Calculated properties

Formula & Space group & Case & Functional & Remark & Result & measured \\
\hline
Sn$_{2}$Cd$_{2}$PbTe$_{5}$ & Cm & - & DFT-r2SCAN & - & mean atomic volume 31.1 Å³/atom & - \\
Hf2TaNb3C6 & P-3m1 & neutral C vacancy (next to 6 Nb), 48-atom cell & vdW-DF3-opt2 & - & electronic density of states near the Fermi level (within about 0.4 eV) 0.314 states/eV per atom & - \\
Ga$_{5}$As$_{3}$Se$_{3}$ & Pmm2 & - & DFT-HSE06 & - & calculated widest gap in the density of states around E$_{F}$ 1.384 eV; calculated HOMO-LUMO gap 1.384 eV & Ga2.5As1.5Se1.5 (alloy, sphalerite, F-43m): band gap 1.6 eV (conductivity and Hall vs temperature) \\
(100)-oriented ordered Mg$_{0.2}$Cd$_{0.8}$S$_{0.6}$Te$_{0.4}$ surface & I$\bar{4}$m2 & 4.3 Å thick film & TM & doubtful: it includes the strain energy of another functional's geometry & surface energy per unit area 0.36 J/m² & - \\
Fr2MgF4 & I4/mmm & (100) surface, 10.5 Å film & DFT-PBEsol & - & calculated minimum direct band gap 4.480 eV & - \\
(11$\bar{2}$0)-oriented Al$_{2}$ZnBa surface & R$\bar{3}$m & 8.6 Å thick film & r²SCAN+D3(BJ)-ATM & - & surface energy per unit area 0.75 J/m² & - \\
MgHf4Zn & P4/mmm & (101) surface, 12.2 Å film & DFT-r2SCAN & - & work function 3.34 eV & - \\
ordered AlP$_{0.25}$As$_{0.25}$Sb$_{0.5}$ & I$\bar{4}$ & neutral As vacancy (VAs), pure-element reservoirs, 40-atom supercell & DFT-PBEsol & - & defect formation enthalpy ΔH$_{f}$ 3.45 eV & - \\
AuPt$_{2}$Sr$_{6}$ & P$\bar{3}$1m & - & HISS & - & calculated electronic band gap 0.00 eV & - \\
(100)-oriented Cu$_{2}$BaP$_{2}$ surface & P4/nmm & 8.5 Å thick film & vdW-DF-cx & - & work function 3.66 eV & - \\
Ni$_{6}$MgAs$_{2}$P$_{2}$ & Amm2 & - & DFT (LDA) & - & electronic density of states near the Fermi level (within about 0.4 eV) 0.555 states/eV per atom & - \\
Ni$_{3}$Ti$_{3}$HfSi$_{5}$ & Pm & - & HISS & - & electronic density of states near the Fermi level (within about 0.4 eV) 0.441 states/eV per atom & - \\
SnBi$_{2}$CaO$_{6}$ & R3 & substitutional Ti on the Sn site (TiSn), sublattice concentration 1/4 & HSE12s & - & calculated widest gap in the density of states around E$_{F}$ 4.207 eV; calculated HOMO-LUMO gap 4.207 eV & - \\
PdZn$_{3}$Pu$_{2}$ & R$\bar{3}$m & - & DFT-PBEsol & not the ground state & net spin moment 1.87 μ_B/atom & - \\
Sc$_{4}$Y$_{5}$Mg & P4/mmm & - & DFT-r2SCAN & doubtful: it includes the strain energy of another functional's geometry & heat of formation 0.06 eV atom⁻¹ & - \\
Cu$_{2}$Au$_{4}$Ag$_{4}$Mn & Cm & - & DFT-HSE06 & - & electronic density of states near the Fermi level (within about 0.4 eV) 0.235 states/eV per atom; spin polarisation near the Fermi level -5.08 %; largest single-site spin moment (m$_{max}$) 4.520 Bohr magnetons & - \\
Cd$_{2}$Pb$_{2}$SnS$_{5}$ & Cm & - & MS-PBEl & doubtful: it includes the strain energy of another functional's geometry & heat of formation -0.40 eV atom⁻¹ & - \\
Ag2S3 & Fdd2 & (010) surface, 12.3 Å film & DFT-PBEsol & - & ionization potential (IP) 5.32 eV & - \\
ZrSe2 & R-3m & - & PET-OMat-S (machine-learned potential) & doubtful: it includes the strain energy of another functional's geometry & heat of formation -1.35 eV atom⁻¹ & - \\
Co$_{5}$Te$_{6}$ & - & (10$\bar{1}$1) slab, thickness ~11 Å, Se replacing the outermost Te atoms & DFT-HSE06 & - & calculated electronic band gap 0.00 eV & - \\
(100)-oriented trirutile Ta$_{2}$ZnO$_{6}$ surface & - & 7.1 Å thick film & DFT-r2SCAN & - & electron affinity χ 4.16 eV & - \\
AlNiGd & P$\bar{6}$2m & - & DFT-PBEsol & - & mean atomic volume 17.8 Å³/atom & - \\
ZrMg$_{3}$ & P4/mmm & - & MS2 & - & electronic density of states near the Fermi level (within about 0.4 eV) 0.590 states/eV per atom & - \\
rock-salt SrS & - & - & r²SCAN+D3(BJ)-ATM & - & highest zone-center phonon frequency of the computed cell 226.4 cm-1 & - \\
ordered Cs$_{0.25}$K$_{0.25}$Na$_{0.5}$MgBi & I4mm & - & evGW@r²SCAN & - & calculated electronic band gap 0.90 eV & - \\
Au$_{3}$Pt$_{12}$V & P4/mmm & neutral Pt vacancy ($\mathrm{Vac_{Pt}}$) (site 2 of 5), pure-element reservoirs, 32-atom supercell & PET-MAD-S 1.6 (machine-learned potential) & - & defect formation enthalpy ΔH$_{f}$ 0.66 eV & - \\
(010)-oriented Pt$_{3}$S$_{2}$Se$_{2}$Te$_{2}$ surface & Cm & 7.7 Å thick film & DFT-PBEsol & - & electronic density of states near the Fermi level (within about 0.2 eV) 0.410 states/eV per atom & - \\
(11$\bar{2}$0)-oriented Al$_{2}$Ag$_{2}$Co surface & R3m & 4.2 Å thick film & DFT-r2SCAN & - & surface energy per unit area 1.24 J/m² & - \\
ZnNi$_{2}$Mn & P4/mmm & neutral Ni on the Mn site (NiMn), pure-element reservoirs, 32-atom supercell & r²SCAN+rVV10 & doubtful: it includes the strain energy of another functional's geometry & defect formation enthalpy ΔH$_{f}$ 1.04 eV & - \\
Cu$_{2}$Ni$_{3}$Co & P$\bar{3}$m1 & - & PBEsol+DMFT & - & calculated electronic band gap 0.00 eV & - \\
Ga$_{2}$BaTe$_{4}$ & Cccm & - & vdW-DF3-opt2 & - & heat of formation -0.77 eV atom⁻¹ & - \\
LuY$_{3}$La$_{2}$O$_{9}$ & P3m1 & neutral Lu on the Y site (LuY) (site 2 of 3), pure-element reservoirs, 45-atom supercell & MACE-MPA-0 (machine-learned potential) & - & defect formation enthalpy ΔH$_{f}$ -0.18 eV & - \\